First-principles data

amorphous SiO₂ with 4.1 OH/nm², reaction O-[C5H15N2Si]* + Hf(NMe2)4 → O-Hf(NMe2)3* + [C5H15N2Si]NMe2 (Hf(NMe2)4 = tetrakis(dimethylamido)hafnium) at a full inhibitor layer of tris(dimethylamino)(methyl)silane (bound by SiMe(NMe2)3 + H* → SiC5H15N2* + C2H7N; 1.4 per nm²), lateral cell area: 1.45 nm² by HSE06-D3(BJ)//r2SCAN+rVV10 (remark: not checked against measurements; one patch of a glass that a learned potential made; the separated products may be too high; the slab has a lower form) => E(separated products) − E(separated reactants) -0.24 eV
bare Ru(0001) surface, reaction Hf(NMe2)4 → C8H23HfN4* + H* (by C-H scission; Hf(NMe2)4 = tetrakis(dimethylamido)hafnium) at a full inhibitor layer of 3-hexyne (bound by hexyne → C6H9* + ½ H2; 3.2 per nm²), lateral cell area: 1.57 nm² by optB88-vdW//r2SCAN+rVV10 (remark: not checked against measurements; a product has no bond to the surface, and might desorb) => adsorbed-product state energy with respect to the isolated reactants 0.26 eV
silicon-rich a-SiN:H ([H] = 13 at.%, cell composition Si₅₂N₅₆H₁₆), reaction Si-H + H2O → Si-OH + H2 of one molecule with one Si-H bond, at one 1.48 Å bond picked as typical, with the attacked Si bonded to 1 H, 2 N and 1 Si, and the leaving H to 1 Si by PBE0-D3(BJ) on r2SCAN+rVV10 geometries (remark: the same calculation in r2SCAN+rVV10 missed its lab check on reaction energies; the glass is a bond-switching model) => reaction energy (relative to the gas-phase molecule and pristine glass, by-product in the gas phase, negative if exothermic) -0.89 eV
reaction SiF₃CH₃(a) → SiF₂CH₃(a) + F(a) on δ-Ni₂Si(100), Ni termination, b < a < c axis convention by r2SCAN+rVV10//rev-vdW-DF2 (remark: not checked against measurements) => reaction energy at infinite separation of the adsorbed species 0.12 eV
the reaction Sc(Me-amd)Cp2* → Sc(cyclo[CCHCHCHCH])(Me-amd)(Cp)* + H* on Al/Sc-terminated Al3Sc(111), Me-amd: N,N'-dimethylacetamidinate by rev-vdW-DF2 (remark: this method puts whole depositions too far uphill) => reaction energy at infinite separation of the adsorbed species -1.11 eV
reaction Al(hfac)(CH3)2* → Al(hfac)(CH3)* + CH3* on Al-terminated θ-CuAl2(001), hfac: hexafluoroacetylacetonate by RPBE//rev-vdW-DF2 (remark: this method puts whole depositions too far uphill) => reaction energy at infinite separation of the adsorbed species -0.34 eV
the reaction SiClCH3* → SiCH3* + Cl* on Co(0001) by RPBE//rev-vdW-DF2 (remark: not checked against measurements) => reaction energy at infinite separation of the adsorbed species -0.42 eV
reaction Ir(EtCp)(cod)* → Ir(cod)* + (EtCp)* on Ir(111), cod: 1,5-cyclooctadiene by optB88-vdW//rev-vdW-DF2 (remark: this method puts whole depositions too far uphill) => reaction energy at infinite separation of the adsorbed species -2.70 eV
amorphous Al₂O₃ with 7.2 OH/nm², reaction AlMe3 → AlMe2* + Me* (AlMe3 = trimethylaluminium) at a full inhibitor layer of (dimethylamino)trimethylsilane (bound by SiMe3(NMe2) + H* → SiC3H9* + C2H7N; 2.7 per nm²), lateral cell area: 1.11 nm² by HSE06-D3(BJ)//r2SCAN+rVV10 (remark: not checked against measurements; one patch of a glass that a learned potential made; the slab has a lower form) => adsorbed-product state energy with respect to the isolated reactants 0.17 eV
Si(111), with one H on each top Si atom, etch step (*Si)SiH2(OH) + H(g) → *Si• + SiH3(OH)(g) (H• breaking the last Si-Si back bond), 1.15 nm² cell by r2SCAN+rVV10 (remark: not checked against measurements; a state may be no true minimum) => relative energy of the adsorbed product state (separated reactants = 0) -1.18 eV, E_des of the gaseous product 0.23 eV
bare Mo(110) surface, reaction HfCl4 → HfCl3* + Cl* at a full inhibitor layer of 3-hexyne (bound by hexyne → C6H9* + ½ H2; 3.3 per nm²), less one molecule per cell,, lateral cell area: 1.54 nm² by rev-vdW-DF2//r2SCAN+rVV10 (remark: not checked against measurements) => adsorbed-product state energy with respect to the isolated reactants -1.76 eV
clean C54-TiSi₂(001) surface, reaction BuPO3H2 → O2P(OH)Bu* + H* (by O-H scission; BuPO3H2 = butylphosphonic acid), lateral cell area: 1.57 nm² by optB88-vdW//r2SCAN+rVV10 (remark: not checked against measurements; other bonds change too; the slab has a lower form) => adsorbed-product state energy with respect to the isolated reactants -2.51 eV
bare rutile TiO2(110), reaction Hf(NMe2)4 → Hf(NMe2)3* + NMe2* (dissociative adsorption), 1.15 nm² slab cell by RPBE//r2SCAN+rVV10 (remark: not checked against measurements; sensitive to the slab's thickness) => energy of the product relative to the separated reactants -0.23 eV, reaction energy for the lowest-energy site found, from separated reactants to product -0.09 eV
reaction Co(CH3C(CH2)CH3)Cl* → CoCl* + CH3C(CH2)CH3* on Al/Co-terminated CoAl(110) by optB88-vdW//rev-vdW-DF2 (remark: this method puts whole depositions too far uphill; the program warned about an electronic state) => reaction energy at infinite separation of the adsorbed species -0.18 eV
Si(001)-2x1:Cl, reaction SiH4(g) + Cl* → SiH3* + HCl(g) (exchange with a surface group; the two bonds swap partners) at a surface Ge atom next to Si, 2.36 nm² slab cell by r2SCAN+rVV10 (remark: not checked against measurements; other bonds change too) => E(separated products) − E(separated reactants) 0.23 eV, energy change from separated reactants to products still adsorbed on the surface 0.33 eV
reaction Ni(tmeda)Cl* → Ni(tmeda)* + Cl* on Ni/Si-terminated NiSi(111), tmeda: tetramethylethylenediamine by rev-vdW-DF2 (remark: this method puts whole depositions too far uphill) => reaction energy at infinite separation of the adsorbed species -0.82 eV
reaction (Cp)* → CHCHCHCHCH* on N/Ti-terminated TiN(100) by rev-vdW-DF2 (remark: not checked against measurements) => reaction energy at infinite separation of the adsorbed species 2.23 eV
amorphous Ta₂O₅ with 4.7 OH/nm², reaction O-[C5H13O2Si]* + MoO2Cl2 → O-MoO2Cl* + [C5H13O2Si]Cl at a full inhibitor layer of trimethoxy(propyl)silane (bound by Si(nPr)(OMe)3 + H* → SiC5H13O2* + CH4O; 1.6 per nm²), less one molecule per cell,, lateral cell area: 1.27 nm² by optB88-vdW//r2SCAN+rVV10 (remark: not checked against measurements; one patch of a glass that a learned potential made; the slab has a lower form) => adsorbed-product state energy with respect to the isolated reactants -0.20 eV
Si₂H₆_ads + Cl_ads → SiH₃SiH₂_ads + HCl_ads over MnP-type RhSi(011) with Si termination (cell axes b < a < c) by optB88-vdW//rev-vdW-DF2 (remark: not checked against measurements; an adsorbate has partly split) => reaction energy at infinite separation of the adsorbed species 0.30 eV
SiI₃CH₃* → SiI₂CH₃* + I* on the Si-terminated tetragonal WSi₂(112) surface by r2SCAN+rVV10//rev-vdW-DF2 (remark: not checked against measurements) => reaction energy at infinite separation of the adsorbed species -1.71 eV
a-WO₃ surface (4.1 OH nm⁻²) representing the native oxide of tungsten, reaction hexyne → C6H9* + H* (by C-H scission; hexyne = 3-hexyne), lateral cell area: 1.46 nm² by HSE06-D3(BJ)//r2SCAN+rVV10 (remark: not checked against measurements; one patch of a glass that a learned potential made) => adsorbed-product state energy with respect to the isolated reactants 0.32 eV
otherwise clean Si(001)-2×1, reaction H* + H* → H2(g) (recombinative desorption) at the two atoms of one dimer (Si-H and Sn-H), 2.36 nm² cell by r2SCAN+rVV10 (remark: not checked against measurements; the surface rearranged as it relaxed) => E_rxn to fully separated products 1.28 eV, reaction energy with products still adsorbed 1.21 eV, desorption energy of the volatile product 0.07 eV
amorphous MoO3 with 4.1 OH per nm² (a model of molybdenum's native oxide), reaction Hacac → acac* + H* (by O-H scission; Hacac = acetylacetone (enol)), 1.46 nm² cell by r2SCAN+rVV10 (remark: not checked against measurements; one patch of a glass that a learned potential made; the product is barely a minimum) => adsorbed-product state energy with respect to the isolated reactants -0.57 eV
O₂* dissociation to 2 O* on CH₂CHCH₂/Rh(111) at a coverage of 3.0 CH₂CHCH₂/nm², simulation cell of 1.01 nm² in the surface plane by optB88-vdW//rev-vdW-DF2 (remark: not checked against measurements) => reaction energy at infinite separation of the adsorbed species -2.52 eV
Si₄₄N₆₂H₂₆ supercell representing amorphous SiN:H with 20 at% H, reaction Si-H + CH3OH → Si-OCH3 + H2 of one molecule with one Si-H bond, on average for 3 bonds taken as representative by r2SCAN+rVV10 (remark: this method missed its lab check on reaction energies; the glass is a bond-switching model) => reaction energy (relative to the gas-phase molecule and pristine glass, by-product in the gas phase, negative if exothermic) -0.62 eV
reaction Ru(acac)2(CO)* → Ru(acac)2* + CO* on Ru/Si-terminated CsCl-type RuSi(110), acac: acetylacetonate by rev-vdW-DF2 (remark: this method puts whole depositions too far uphill) => reaction energy at infinite separation of the adsorbed species -0.23 eV
aminated m-HfO₂(001) (3.8 bridging NH₂/nm², 3.8 bridging OH/nm²), etch step *Hf + *OH + HF(g) + NH3(g) → *Hf-F + H2O(g) + NH3(g) (HF turning OH into H2O, with NH3 as the proton's relay), lateral cell area of 1.06 nm² by rev-vdW-DF2//r2SCAN+rVV10 (remark: not checked against measurements; other bonds change too; the surface is metastable, as it has a lower form) => energy of reaction between the separated reactants and the separated products -0.28 eV, reaction energy with products still adsorbed, relative to the separated reactants -1.61 eV, energy change on desorption of both gaseous products 1.33 eV
HfAl₂O₅ (amorphous), reaction Hf-O + H2O → Hf-OH + H-O of one molecule with one Hf-O bond, one representative bond of length 2 Å between the attacked Hf (bound to 7 O) and the departing O (bound to 1 Al and 2 Hf, at 103° and 121° to the bond) by r2SCAN+rVV10 (remark: this method missed its lab check on reaction energies; a learned potential made the glass; other bonds change too; the search is unsure in glasses with a metal; the attacked bond doesn't fully break) => ΔE_rxn (vs. free molecule + empty glass, negative = favourable) 0.01 eV
β-Si3N4(0001) with 6.0 NH2 and 6.0 NH per nm², reaction N-H* + ZrCl4 → N-ZrCl3* + HCl (first ligand exchange), 1.50 nm² cell by rev-vdW-DF2//r2SCAN+rVV10 (remark: not checked against measurements) => E(separated products) − E(separated reactants) -0.06 eV, reaction energy at the most stable site found, from separated reactants to separated products -0.56 eV, energy change from separated reactants to products still adsorbed on the surface -0.44 eV, desorption energy of the volatile product 0.39 eV
SiCl₃F(a) → SiCl₂F(a) + Cl(a) on the Si-terminated (111) face of CoSi₂ by rev-vdW-DF2 (remark: not checked against measurements) => reaction energy at infinite separation of the adsorbed species -0.80 eV
bare W(110) surface, reaction C2H5S* → C2H5* + S* at a full inhibitor layer of diethyl sulfide (bound by Et2S → C2H5S* + C2H5*; 2.7 per nm²), lateral cell area: 1.48 nm² by optB88-vdW//r2SCAN+rVV10 (remark: r2SCAN+rVV10 missed its lab check on layers' densities and losses; the products may lie far above their lowest places) => reaction energy to the adsorbed products -0.82 eV
otherwise bare Ge(001)-(2×1), reaction Cl* + H* → HCl(g) (recombinative desorption) at the two atoms of one dimer (Ge-Cl and Ge-H), 2.56 nm² slab cell by rev-vdW-DF2//r2SCAN+rVV10 (remark: not checked against measurements) => E_rxn to fully separated products 1.59 eV, reaction energy with products still adsorbed 1.34 eV, desorption energy of the volatile product 0.25 eV